Calculated properties

Within r2SCAN, substitutional Ti on the B site (TiB) in cubic BAs [F-43m] (q = 0, S = 1/2, Ti displaced from the lattice site, akin to an interstitial–vacancy complex) (remark: rough, as its electronic state depends on the k-points) is found to have a displacement of Ti from the lattice site of 1.94 Å.